- Ga2Ca3N4 (space group C2/m, #12), at 600 kelvin: r2SCAN meta-GGA lattice thermal conductivity (kL) 4.8 W m⁻¹ K⁻¹, κL (isotopically pure) 4.9 W m⁻¹ K⁻¹, κ_lat (grain size 100 nm) 3.7 W m⁻¹ K⁻¹, phonon thermal diffusivity 1.8 mm²/s, CV 2.70 MJ/(m³ K), specific-heat-weighted anharmonic phonon linewidth in percent of frequency 3.7